DFT results

formula, symmetry, system, functional, remark, formation enthalpy [eV]
TlCs2Cl5, "I4mm, tetragonal", "neutral Cs-site vacancy, 32-atom cell, from the pure elements", r2SCAN+rVV10, doubtful: it includes the strain energy of another functional's geometry, 6.15
RbHS, "Cmcm, orthorhombic", "neutral S self-interstitial, 24-atom cell, from the pure elements", r2SCAN, -, 0.46